Computed values

Formula; Theory; Remark; Nearest-neighbour distance to Se at the preferred adsorption site [Å]; Adatom z coordinate at its ground-state site, with the clean surface's topmost atom at z = 0 [Å]; Bader charge at the preferred adsorption site [e]; Absolute Hirshfeld spin moment of the adatom at its most stable site [μ_B]
a single Co adatom on monolayer WSe2 under 1.5% of biaxial tension; r²SCAN+rVV10; the adatom is metastable, as it's lower once it enters or rearranges the surface; 2.22; 0.95; 0.35; 1.20